First-principles data

Pca2_1 ZrO₂ (010) slab in vacuum (6 cation layers), polar axis c, 2×1 cell, bare, doped with 2 La for Zr and 1 O vacancy per 54 Å² cell, dopants in the second cation layer / PBEsol on r2SCAN+rVV10 geometries (remark: the same calculation in r2SCAN+rVV10 missed its lab check; the doped film is only metastable with the dopants in the middle) / La segregation energy with respect to the middle of the slab (negative values favour segregation): -0.022 eV per La